DFT results

At the vdW-DF-cx level, TaMoS2Se2 (P3m1) (under -1.5% of biaxial strain in the (0001) plane) (remark: doubtful: the average over energy may be far from the value at the Fermi level itself, and can even change the other way) shows a DOS near E<sub>F</sub> (about ±0.4 eV) of 0.364 states/eV per atom.

At the DFT-PBEsol level, a neutral Si vacancy (V<sub>Si</sub>) (site 4 of 4) in GeSi<sub>4</sub>C (P3m1, No. 156) (24-atom host supercell) (remark: doubtful) shows a DOS near E<sub>F</sub> (about ±0.4 eV) of 0.241 states/eV per atom.

According to hybrid DFT (HSE06), a neutral Zr-on-Si antisite in ZrSiC2 (R3m) (28-atom cell) has a calculated max. energy gap near E<sub>F</sub> of 1.509 eV and a calculated ε(lowest unoccupied) − ε(highest occupied) of 1.509 eV.

At the optB88-vdW level, W<sub>4</sub>S<sub>3</sub>O<sub>5</sub> (Cm, No. 8) (remark: doubtful) shows a CBM effective mass of 0.59 m₀.

According to DFT-PBEsol, the (010) surface of ZrTiS4 (P21/m) (7.3 Å film) has a surface formation energy of 0.74 J/m².

At the hybrid DFT (HSE06) level, Bi<sub>2</sub>Sb<sub>2</sub>Se<sub>3</sub>TeS<sub>2</sub> (Cm, No. 8) shows a calculated band gap of 0.57 eV.

At the DFT-PBEsol level, the (110) surface of zinc-blende CdSe (F-43m) (8.6 Å film) shows a valence band maximum below the vacuum level of 5.70 eV. Experiment gives CdSe (phase not stated) an ionisation energy of 6.62 eV (single crystal, (110) face, 1x1 surface).

According to DFT (LDA), a Si-for-Sb substitution (Si<sub>Sb</sub>) in ordered InP<sub>0.5</sub>Sb<sub>0.5</sub> (P3m1, No. 156) (1-in-9 doping, with +0.5% equibiaxial strain parallel to (0001)) has a substitutional energy of 0.72 eV.

At the r2SCAN+D3(BJ) level, an In-for-Al substitution (In<sub>Al</sub>) (next to 9 Al and 5 Ru) in Al<sub>3</sub>Ru<sub>2</sub> (I4/mmm, No. 139) (substituted fraction x = 1/27) shows a substitutional energy of 1.96 eV.

According to r2SCAN+D3(BJ), a P-for-Se substitution (P<sub>Se</sub>) in SnZrS<sub>2</sub>Se<sub>2</sub> (P2/m, No. 10) (substituted fraction x = 1/8) has a unit-cell edge length a of 5.900 Å, a lattice parameter b of 3.718 Å, a length of lattice vector c of 6.670 Å, a ⟨d⟩ from the doped site to its 3 NNs of 2.604 Å and a relative change in mean atomic volume of -1.655 %.

According to DFT-PBEsol, an In-for-Li substitution (In<sub>Li</sub>) in HgLiNa (P-6m2, No. 187) (substituted fraction x = 1/12) has a DOS near E<sub>F</sub> (about ±0.4 eV) of 0.450 states/eV per atom.

According to PBE+D3(BJ), ordered Cd<sub>0.5</sub>Mg<sub>0.5</sub>Cl<sub>2</sub> (C2/m, No. 12) has a unit-cell edge length a of 11.93 Å, a lattice parameter b of 3.730 Å, a length of lattice vector c of 6.510 Å, a mass density of 3.248 g/cm3, a mean nearest-neighbour distance of 2.542 Å and a conventional-cell β of 100.5 deg.

At the DFT-PBE level, an Au-for-Pt substitution (Au<sub>Pt</sub>) (next to 1 Al, 3 P and 4 Ti) in AlPt<sub>2</sub>Ti<sub>2</sub>P (R3m, No. 160) (substituted fraction x = 1/8) shows a substitutional energy of 2.26 eV.

At the RPBE level, a Cd-for-Al substitution (Cd<sub>Al</sub>) (next to 3 As and 1 Sb) in ordered AlAs<sub>0.5</sub>Sb<sub>0.5</sub> (R3m, No. 160) (substituted fraction x = 1/14) (remark: doubtful: it includes the strain energy of another functional's geometry) shows a substitutional energy of 0.76 eV.

At the PET-OMAD-S (machine-learned potential) level, the (0 1 0) facet of SnGe<sub>2</sub>Te<sub>3</sub> (Cm, No. 8) (film thickness 8.6 Å) shows a surface formation energy of 0.30 J/m².

At the PET-OMat-S (machine-learned potential) level, the (10-10) surface of CdZnS2 (P63mc) (10.4 Å film) shows a surface formation energy of 0.41 J/m².

According to DFT-PBE, the (1 0 0) facet of InScY<sub>2</sub>N<sub>4</sub> (I4/mmm, No. 139) (film thickness 4.8 Å) has a surface formation energy of 0.83 J/m².

According to HSEsol, the (1 1 0) facet of ordered Sc<sub>0.5</sub>Al<sub>0.5</sub>N (P4/mmm, No. 123) (film thickness 8.6 Å) has a calculated lowest direct band-gap energy E<sub>dir</sub> of 2.547 eV.

At the DFT-PBEsol level, a neutral Mg vacancy (V<sub>Mg</sub>) in parascandolaite (MgKF<sub>3</sub>) (supercell size: 40 atoms, reference: pure elements) shows an E<sub>f</sub> of 12.87 eV.

According to SCAN, InAlB<sub>2</sub>N<sub>4</sub> (Cm, No. 8) (remark: doubtful: it includes the strain energy of another functional's geometry) has an alloy formation enthalpy from the Cm parent compounds AlBN<sub>2</sub> and InBN<sub>2</sub> of 24.95 meV per atom.

According to MACE-MPA-0 (machine-learned potential), SnZrTiKO<sub>6</sub> (Cm, No. 8) has a bulk modulus K of 45 GPa.

At the DFT-PBEsol level, Nb2SnS (Imm2) shows a unit-cell edge length a of 3.355 Å, a lattice parameter b of 3.544 Å, a length of lattice vector c of 12.09 Å, a mass density of 7.777 g/cm3, a mean nearest-neighbour distance of 2.559 Å and a closest atom–atom distance of 2.454 Å.

According to DFT (LDA), a sheet of MgSn3O4 (Pmm2) (1 layer) (remark: doubtful) has a valence band maximum below the vacuum level of 5.40 eV.

At the AM05 level, Pd<sub>2</sub>Pt<sub>2</sub>GeSi<sub>3</sub> (Pm, No. 6) (remark: doubtful: it includes the strain energy of another functional's geometry) shows a formation energy from the elements of -0.65 eV per atom.

At the DFT-PBE level, a Pt-for-Mn substitution (Pt<sub>Mn</sub>) (site 1 of 2) in Mn<sub>2</sub>BiSbO<sub>6</sub> (R3, No. 146) (substituted fraction x = 1/6) shows a unit-cell edge length a of 5.637 Å, a length of lattice vector c of 14.23 Å, a ⟨d⟩ from the doped site to its 6 NNs of 2.064 Å and a relative change in mean atomic volume of 2.334 %.

According to r2SCANh, a neutral Zn interstitial in Ni3Zn2O8 (P63mc) (26-atom cell) has a calculated max. energy gap near E<sub>F</sub> of 1.035 eV, a calculated ε(lowest unoccupied) − ε(highest occupied) of 1.035 eV, a net spin magnetic moment per cell of 2 μ_B and a maximum spin magnetic moment on a single atom of 0.936 μ_B.

According to HSE06@PBE, the (10-10) facet of AlN (film thickness 8.1 Å) has a valence band maximum below the vacuum level of 6.56 eV. As measured, AlN (P63mc) has an ionisation energy of 9.5 eV (air-exposed epitaxial film, unchanged after sputter and anneal, synchrotron ARUPS).

At the DFT (r2SCAN) level, an ultrathin sheet of ordered GeAs<sub>0.5</sub>P<sub>0.5</sub> shows an EA of 3.85 eV.

According to DFT (LDA), an ultrathin sheet of 2H-WTe<sub>2</sub> (2-layer) has a CBM effective mass of 0.44 m₀.

According to DFT-PBE, PbZrLi<sub>4</sub>O<sub>6</sub> (C2, No. 5) has a formation energy from the elements of -2.08 eV per atom.

At the MACE-MPA-0 (machine-learned potential) level, HfTiCo2Sb2 (R3m) shows a bulk modulus K of 152 GPa.

At the PBE+D3(BJ) level, an As-for-Se substitution (As<sub>Se</sub>) in ordered GaSe<sub>0.5</sub>S<sub>0.5</sub> (P-6m2, No. 187) (substituted fraction x = 1/8) shows a substitutional energy of 1.68 eV.